Compound	Symmetry	Method	Néel temperature T_N from a fit to the energies of magnetic orderings [K]	measured
cobaltic fluoride	#15	r2SCAN+U fit to orders, Monte Carlo	369	CoF3 (rhombohedral): Néel temperature = 460 K (G-type)